First-principles data

Crystal & Symmetry & System & Theory & Remark & Axial hyperfine parameter b of ⁹¹Zr (defined by A∥ = a + 2b) [MHz] \\
\hline
HfZrO$_{4}$ & Pc & (N$_{O}$–W$_{Hf}$) defect complex, polar orthorhombic phase, Hf and Zr in alternate (001) planes, charge -1, spin 1, on the O site with 2 Hf and 2 Zr at a mean 2.19 Å, about C1 symmetry, nucleus: Zr with 7 O at 2.04 to 2.25 Å, 3.44 Å from the atom with the most spin & r2SCAN on HSE06 geometries & hardly checked against measurements for such a metal; the isotropic part lacks core polarization; in a test radical the isotropic part was over 25% off the all-electron value & -0.24 \\
monoclinic ZrO2 & P21/c & Ga on Zr's site next to Ta on Zr's site, charge +1, spin 1/2, about C1 symmetry, nucleus: Zr with 7 O at 2.04 to 2.30 Å, 2.3 Å from the atom with the most spin & DD-PBE0 on HSE06 geometries & a lower, rearranged state exists; the isotropic part lacks core polarization & 0.56 \\